Formula & Symmetry & System & Theory & Calculated smallest direct gap [eV] & Strain energy [meV atom⁻¹] & Average in-plane stress (tensile positive) [GPa] \\
\hline
BeHg$_{4}$Se$_{5}$ & I$\bar{4}$, No. 82 & +2% (001) biaxial strain & DFT-HSE06 & 0.500 & 3.653 & 1.106 \\